First-principles data

## monoclinic ordered SnSe1.25S0.75 (No. 8)
SCAN results
remark: doubtful: it includes the strain energy of another functional's geometry
formation energy referenced to the Fd-3m phases of SnS2 and SnSe2: 5.017 meV/atom